Calculated properties

Q: What does Ziman's formula (on r2SCAN's electron-phonon coupling, with PBEsol's spin-orbit correction) give for zeta-Ta4C3 (spin-orbit: if heavy)?
A: The rise of the phonon-limited resistivity with temperature at 300 K in r2SCAN, with any correction for spin-orbit coupling is 0.418 % per K.

Q: What does Ziman's formula (on r2SCAN's electron-phonon coupling, with PBEsol's spin-orbit correction) give for BiThTe (P4/nmm) (spin-orbit: if heavy)?
A: The rise of the phonon-limited resistivity with temperature at 300 K in r2SCAN, with any correction for spin-orbit coupling is 0.341 % per K.